DFT results

Formula	Symmetry	Theory	Result
Ba2(C3O3N3)(OCN)	P-1	r2SCAN	rms displacement along one axis at 0 K (Ba) 0.040 Å; rms displacement along one axis at 0 K (C) 0.057 Å; rms displacement along one axis at 0 K (O) 0.067 Å; rms displacement along one axis at 0 K (N) 0.064 Å
hafnium copper antimonide Hf5CuSb3	P6_3/mcm	r2SCAN	rms displacement along one axis at 0 K (Hf) 0.031 Å; rms displacement along one axis at 0 K (Cu) 0.044 Å; rms displacement along one axis at 0 K (Sb) 0.033 Å